DFT results

Na3AgCl3Br [Pm-3m, No. 221]
functional: PBEsol
remark: without LO-TO splitting
maximum zone-center phonon frequency (no LO-TO splitting): 212 cm⁻¹

VB2 [R-3m]
functional: PET-OMAD-S (machine-learned potential)
remark: without LO-TO splitting
maximum zone-center phonon frequency (no LO-TO splitting): 1025 cm⁻¹

TlHfS2Cl [P21/m, No. 11]
functional: PBEsol
remark: without LO-TO splitting
maximum zone-center phonon frequency (no LO-TO splitting): 328 cm⁻¹

MgZnS2 [P3m1, No. 156]
functional: PBEsol
remark: without LO-TO splitting
maximum zone-center phonon frequency (no LO-TO splitting): 364 cm⁻¹

rock-salt YN, under +2.4% shear between [001] and [110]
functional: PBEsol
remark: without LO-TO splitting
maximum zone-center phonon frequency (no LO-TO splitting): 199 cm⁻¹

InGaBi2S2 [Cm], +2.25% shear strain between [001] and [010]
functional: HSE06+D3(BJ)
remark: without LO-TO splitting
maximum zone-center phonon frequency (no LO-TO splitting): 297 cm⁻¹

Al4P3Sb [I-42m, No. 121]
functional: r²SCAN
remark: without LO-TO splitting
maximum zone-center phonon frequency (no LO-TO splitting): 427 cm⁻¹

LaSeO3H [P21/m]
functional: r²SCAN
remark: without LO-TO splitting
maximum zone-center phonon frequency (no LO-TO splitting): 1120 cm⁻¹